First-principles data

With DFT-PBEsol, we obtain for Ba₂SrSc intermetallic (#99) a calculated band gap Eg of 0.00 eV.
With DFT-PBEsol, we obtain for Mg₂CoZn₂Cu intermetallic (#12) a lowest ω_opt(Γ) (< 0 if imaginary) of 99.35 cm⁻¹.
With DFT-PBEsol, we obtain for zirconium tungsten nitride (Zr₂W₃N₅) (#187) a volume of 10.8 Å3/atom.
With r²SCAN+rVV10, we obtain for calcium lanthanum oxide (Ca₂LaO₂) (#166) a volume of 19.5 Å3/atom.